Simulation summary

| formula | symmetry | theory | result |
|---|---|---|---|
| La2IrAu3Ga4 | P4mm, #99 | r2SCAN meta-GGA | mean atomic volume 20.4 Å³ per atom |
| chalcopyrite CdSiAs2 | I-42d | r2SCAN meta-GGA | mean atomic volume 23.9 Å³ per atom |
| double perovskite Cs2CuSbCl6 | - | r2SCAN meta-GGA | volumetric mass density 3.92 g/cm³; energy relative to competing phases 27 meV atom⁻¹; cohesive energy per atom 3.05 eV/atom |
| Ni2(BO3)F | Pna21, #33 | r2SCAN+U | mean atomic volume 9.5 Å³ per atom |